{"compound": "Co5Pd", "space_group": "P-3m1, #164", "method": "DFT-PBEsol", "remark": "without LO-TO splitting", "highest-frequency Γ mode without LO–TO splitting [1/cm]": 281}
{"compound": "BaGa2PbO6", "space_group": "R-3", "method": "N12", "remark": "without LO-TO splitting", "highest-frequency Γ mode without LO–TO splitting [1/cm]": 545}
{"compound": "TaCo6Al5", "space_group": "Cmmm", "method": "EAM (force field)", "remark": "without LO-TO splitting", "highest-frequency Γ mode without LO–TO splitting [1/cm]": 322}
{"compound": "Li5IrO4", "space_group": "C2/m, #12", "method": "MACE-MPA-0 (machine-learned potential)", "remark": "without LO-TO splitting", "highest-frequency Γ mode without LO–TO splitting [1/cm]": 541}
{"compound": "MnFe2MgN", "space_group": "P4/mmm", "method": "MACE-MPA-0 (machine-learned potential)", "remark": "without LO-TO splitting", "highest-frequency Γ mode without LO–TO splitting [1/cm]": 503}
{"compound": "Mo5W4", "space_group": "P-3m1", "method": "PET-OMat-S (machine-learned potential)", "remark": "without LO-TO splitting", "highest-frequency Γ mode without LO–TO splitting [1/cm]": 240}
{"compound": "Ga6O", "space_group": "R-3m, #166", "method": "DFT-PBEsol", "remark": "without LO-TO splitting", "highest-frequency Γ mode without LO–TO splitting [1/cm]": 574}
{"compound": "Ba4Zr3Te10", "space_group": "I4/mmm, #139", "method": "MACE-MPA-0 (machine-learned potential)", "remark": "without LO-TO splitting", "highest-frequency Γ mode without LO–TO splitting [1/cm]": 179}
{"compound": "Ag2HfTeO6", "space_group": "R3, #146", "method": "SevenNet-l3i5 (machine-learned potential)", "remark": "without LO-TO splitting", "highest-frequency Γ mode without LO–TO splitting [1/cm]": 634}
{"compound": "AuCo4NiSn2", "space_group": "Amm2", "method": "SevenNet-0 (machine-learned potential)", "remark": "without LO-TO splitting", "highest-frequency Γ mode without LO–TO splitting [1/cm]": 205}
{"compound": "Ru3Pd3Al5Ge", "space_group": "Cmm2, #35", "method": "PET-OMAD-S (machine-learned potential)", "remark": "without LO-TO splitting", "highest-frequency Γ mode without LO–TO splitting [1/cm]": 390}
{"compound": "BeHg2Se2Te", "space_group": "P3m1", "method": "DFT-PBEsol", "remark": "without LO-TO splitting", "highest-frequency Γ mode without LO–TO splitting [1/cm]": 509}